First-principles data

| crystal | space group | theory | strong-absorption onset (α = 10 μm⁻¹) [eV] | optical reflectance for 589 nm light [%] | real refractive index (589 nm) | extinction coefficient k at 589 nm | real refractive index (193 nm) | extinction coefficient k at 193 nm |
|---|---|---|---|---|---|---|---|---|
| Li5AgV2S6Se2 | Cm | PBEsol | 2.232 | 21.83 | 2.715 | 0.304 | 1.780 | 0.719 |